YAg2GaS4 [I-4, no. 82] / r2SCAN+D3(BJ)-ATM / atomic volume 24 Å³ per atom
LaYSeS [R3m, no. 160] / PET-MAD-S 1.6 (machine-learned potential) / atomic volume 25 Å³ per atom
SnSi2 [Imma], -2.25% biaxial strain in the (001) plane / GFN1-xTB (tight binding) / atomic volume 24 Å³ per atom
Rb2HfFBr5 [I4mm, no. 107] / MS1 / atomic volume 35 Å³ per atom
YCuIn5 [P4/mmm, no. 123] / r2SCAN+SOC / atomic volume 23 Å³ per atom
CsBC [P-6m2] / GGA-PBEsol / atomic volume 15 Å³ per atom
AgCuGa2Te2S2 [C2, no. 5] / HSE / atomic volume 24 Å³ per atom
TiWRuC [P-6m2, no. 187] / r²SCAN / atomic volume 13 Å³ per atom